## C2GaSbSc4 in P-6m2, hexagonal
r2SCAN+SOC results
density of states within about 0.2 eV of the Fermi energy: 0.253 states/eV per atom

## GeNb3Si2Ti3(10-10) slab in P-62m, hexagonal, 5.9 Å slab
r2SCAN results
density of states within about 0.2 eV of the Fermi energy: 1.169 states/eV per atom